Formula	Symmetry	System	Functional	Remark	Result
amorphous In-Ga-Zn oxide (In:Ga:Zn = 2:2:1)	-	O atom (bonded to 3 In; 2.97 Å from the defect) at interstitial H (charge -1; as a hydroxyl; nearest metals Zn at 2.5 Å, In at 2.7 Å, In at 2.8 Å, Ga at 2.9 Å and Zn at 2.9 Å)	r²SCAN	not checked against measurements; a learned potential made the glass; it may ionize in a larger cell; metals trap two of the electrons, and in HSE06 such forms are almost never as stable as charge +1; includes a lasting rearrangement of the glass; without the cell's charged background, about 0.2 eV higher per unit of positive charge; with the core hole its sign may differ	initial-state O 1s binding energy relative to the average for oxygen in the defect-free film 0.08 eV; initial-state contribution to the O 1s binding energy shift, referenced to the same atom with no defect present 0.23 eV
bixbyite indium(III) oxide	#206	fluorine–germanium complex (F_i–Ge_In), charge +1, spin 1/2, on the In site with 6 O at a mean 2.18 Å, about C1 symmetry, nucleus: In with 6 O at 2.12 to 2.28 Å, 3.55 Å from the atom with the most spin	PBEsol on HSE06 geometries	a lower, rearranged state exists	e²Qq/h of ¹¹⁵In 141 MHz; Voronoi atomic spin population ρ -0.002 electrons
initially clean rutile TiO2(110) with 1.7 adsorbed HCl molecules per nm²	-	cell area 1.15 nm²	r²SCAN+rVV10	sensitive to the slab's thickness	shift of the vacuum level from the unmodified surface, relative to the potential deep in the slab 0.22 eV
pristine α-Al2O3(0001)	-	Cl atom (bonded to Al of the surface) of reacted HCl (split into Cl (on Al) and H (on O)), at a coverage of 0.73/nm²	r²SCAN+rVV10	other products may be lower	Cl(adsorbate)-Al(surface) bond distance 2.12 angstrom; height z (z = 0 at the top heavy atom of the adsorbate-free surface) 2.7 angstrom
adsorbed AlCl2I on Al-terminated θ-CuAl2(001)	-	-	rev-vdW-DF2	this method missed its lab check on binding energies	harmonic Gibbs free energy of adsorption at 10 Pa and 200 °C -0.68 eV; harmonic Gibbs free energy of adsorption at 10 Pa and 300 °C -0.42 eV; harmonic Gibbs free energy of adsorption at 10 Pa and 400 °C -0.16 eV
sinoite (disilicon dinitride oxide)	-	substitutional iron impurity at the silicon site (Fe_Si), charge -2, spin 2, about C1 symmetry, nucleus: Si with 1 O at 1.64 Å and 3 N at 1.64 to 1.75 Å, 3.04 Å from the atom with the most spin	DD-PBE0 on HSE06 geometries	-	Voronoi atomic spin population ρ 0.005 electrons
amorphous SiO2 with 4.1 F per nm²	-	surface Si atom (bonded to 3 O, and to Cl of the adsorbate; 3.3 Å below the adsorbate-free surface's top heavy atom) beside reacted MoOCl4 (split into Cl3MoO (on O) and Cl (on Si)), coverage 0.69 per nm²	r²SCAN+rVV10	one small patch, and a learned potential made the glass; the surface is metastable, as it has a lower form; other products may be lower	shortest Si–O bond length 1.61 angstrom; largest bond length d(Si–O) 1.62 angstrom; silicon–chlorine bond distance to the adsorbate 2.04 angstrom
isolated Co atom on a suspended pristine 1T-SnS2 monolayer	-	-	r²SCAN+rVV10	this method missed its lab check	binding energy at the most stable site, relative to the free atom (positive = bound) 3.97 eV; ETS − E_free atom for penetration through the sheet -1.79 eV; ΔE at the most stable site vs. bulk Co 0.92 eV; transition-state energy for passing through the sheet, relative to bulk Co 3.10 eV